Simulation summary

polar orthorhombic (space group No. 29) Hf0.5Zr0.5O2 with Sc on 6.25% of cation sites, compensating V_O on 1.56% and uncompensated V_O on 1.56% of O sites, zero external stress, random alloy modelled by one Hf15Zr15Sc2O62 SQS / DFT-HSE06 (remark: not checked against measurements) / calculated band-gap energy (counting any defect levels) 2.22 eV
tetragonal HfO2 (P42/nmc) whose O sites are 4.69% vacant, uncompensated, unstrained Hf32O61 supercell / r2SCAN+rVV10 / average Bader charge of Hf 2.62 e / average Bader charge of O -1.38 e
an As dangling bond (backed by three Ga) near the interface of HfO2 on GaAs(110), 0.9 Å into the GaAs from interface 1, the upper (110) face of GaAs against HfO2 / HISS (remark: one site in one model; shallow levels aren't counted) / q (E_VBM ≤ EF ≤ E_CBM, GaAs) -1 e
the reaction N(CH3)2* + HCOOH* → HN(CH3)2* + HCOO* on Mo(110) / harmonic transition-state theory on rev-vdW-DF2 (remark: this method missed its lab check on barriers) / log10(kf/s⁻¹) at 200 °C, per site at unit coverages 5.9 / log10(kf/s⁻¹) at 300 °C, per site at unit coverages 7.2 / log10(kf/s⁻¹) at 400 °C, per site at unit coverages 8.1 / log10 of the reverse rate coefficient in s⁻¹ per surface site at 300 °C, for unit coverages of the reacting species 4.0
HfIr3B4 (P63/m), r2SCAN structure / PBEsol + Boltzmann transport with a constant relaxation time (remark: the same calculation in r2SCAN missed its lab check on Hall coefficients for a constant mean free path; so anisotropic that a polycrystal's value can lie far from the mean) / normal Hall coefficient at 295 K (low field along a, negative for n-type conduction) -4.84 ×10⁻¹⁰ m³/C / ordinary Hall resistivity per unit field ρH/B at 295 K for weak B along c (negative for electron-like conduction) 2.39 ×10⁻¹⁰ m³/C / direction-averaged ordinary low-field Hall coefficient RH at 295 K (negative for electrons) -2.43 ×10⁻¹⁰ m³/C
the reaction Al(CH3CH(CH2)CH3)F* → AlF* + CH3CH(CH2)CH3* on Al-terminated Al3Ta(110) / r2SCAN+rVV10//rev-vdW-DF2 (remark: this method puts whole depositions too far uphill) / reaction energy with each species adsorbed separately 1.03 eV
a-In–Ga–Zn–O with cation ratio In:Ga:Zn = 4:2:3, Zn atom (bonded to 4 O; 2.95 Å from the defect) at interstitial H (charge -1; as H on metal; nearest metals Zn at 1.8 Å, In at 1.9 Å, Zn at 3.0 Å, Zn at 3.1 Å and In at 3.2 Å) / LAK on r2SCAN geometries (remark: such values missed their lab check; a learned potential made the glass; usually not the lowest form at this charge) / C_Q (e²qQ/h) of ⁶⁷Zn -20.8 MHz
antipolar orthorhombic Hf0.5Zr0.5O2 (Pbca) with 6.25 cat.% Y, 3.12 cat.% Ge and charge-compensating oxygen vacancies (1.56% of O sites), zero external stress, random alloy modelled by one Zr15Hf14Y2GeO63 SQS / DFT (LDA) (remark: not checked against measurements) / shortest pseudocubic lattice parameter 4.990 angstrom / intermediate pseudocubic lattice parameter 5.017 angstrom / longest cell edge in the pseudocubic setting 5.198 angstrom
zinc-blende indium phosphide, gadolinium replacing indium, neutral point defects, number density 1·10²⁰ cm⁻³ / HSE06 (partly with r2SCAN force constants) + T-matrix and Boltzmann transport (remark: the same calculation in r2SCAN missed its lab check) / κph at T = 200 K 37.4 W m⁻¹ K⁻¹ / κph at T = 400 K 20.9 W m⁻¹ K⁻¹ / κph at T = 600 K 14.4 W m⁻¹ K⁻¹
cubic aluminum (Al) (Fm-3m), isolated [110] wire in vacuum, 1.98 nm in diameter,, 55 atoms/cell / RPBE on rescaled r2SCAN geometries (remark: not checked against measurements) / E − E_bulk per atom at 0 K 0.178 eV per atom / excess energy normalized by the nominal surface area at 0 K 0.86 J/m2
aqueous cleavage of the B-O bond of B(OH)2-OSi(OH)3 (a cluster model of borosilicate glass) by two HF, 3 additional explicit water molecules, 1 M preassociated etchant, associative pathway / ωB97M-V/C-PCM//B3LYP-D4 (remark: this method missed its lab check) / ΔGRC relative to isolated reactants (T = 25 °C) 29.5 kJ/mol / activation free energy ΔG‡ from the isolated reactants to TS1 at 25 °C (H transfer with formation of the B-F bond) 50.9 kJ/mol / relative Gibbs energy of intermediate 1 (adduct, 25 °C, separated reactants = 0) 14.3 kJ/mol / ΔG‡(TS2, H transfer) measured from the separated reactants at 25 °C 28.2 kJ/mol / G(INT2, adduct) − G(separated reactants) at 25 °C 14.6 kJ/mol / Gibbs free energy at 25 °C of the 3rd activated complex (B-O bond scission plus 3 hydrogen transfers) minus that of the isolated reactants 42.0 kJ/mol
F-covered W(110) (3.5 F atoms per nm² on the terrace), etch step *WF3 + *F → WF4(g) (the W is an adatom, and takes F from the terrace), 1.13 nm² slab cell / rev-vdW-DF2//r2SCAN+rVV10 (remark: not checked against measurements; a structure isn't fully relaxed) / overall activation energy with desorption included, taken as the largest climb from any state to a later one 4.67 eV